Compound, Case, Theory, Remark, (-/2-) double acceptor level above the valence band [eV], (-/2-) double acceptor level below the conduction band [eV]
B1 magnesium oxide, B replacing O, HSE06, the host's gap may be too narrow, 5.82, 0.72